{"formula": "cubic Ba₂ZrTiO₆", "sg": "Fm3̄m, no. 225", "xc": "DFT-PBE", "relative energy E_rel (reference: P4/mmm structure) [meV atom⁻¹]": -10.65}